Simulation summary

Crystal & Symmetry & Theory & Remark & Result \\
\hline
CaZnMn$_{2}$N$_{4}$ & R3m, no. 160 & r2SCAN & - & volume 10.4 Å³/atom \\
ErOF & P21/c & r2SCAN & 4f moments left out & magnetization M 0.00 Bohr magnetons per atom \\